Calculated properties

Task: estimate the DFT-HSE06 result for manganese on the boron site in cubic BN (charge +1, spin 1/2, about D2d symmetry, nucleus: B with 4 N at 1.56 to 1.57 Å, 3.62 Å from the atom with the most spin, mean of 4 alike) (remark: in a test radical the isotropic part was over 25% off the all-electron value).
Answer: A(¹¹B) principal value (smallest in magnitude) -0.42 MHz, intermediate-magnitude principal value of the ¹¹B hyperfine tensor -0.46 MHz, ¹¹B hyperfine tensor eigenvalue of largest magnitude 1.31 MHz and core-polarization contribution to the ¹¹B isotropic hyperfine coupling constant -0.01 MHz